## monoclinic HfO₂, Siᵢ, in the lowest form on its migration path
DFT (PBEsol) results
remark: not checked against measurements
relaxation volume (charge +4, Fermi level at the valence band top): 6.5 Å³
relaxation volume (charge +4, Fermi level at the conduction band bottom): 12.4 Å³